[PBEsol] GaAl2P2As (Imm2, No. 44), O_{i}^×, 30-atom cell: largest shift of a host atom = 0.455 Å
[PET-OMAD-S (machine-learned potential)] (11-20) ordered SnS0.2Se0.8 surface (R-3m, No. 166), 6.3 Å film: surface energy = 0.55 J/m2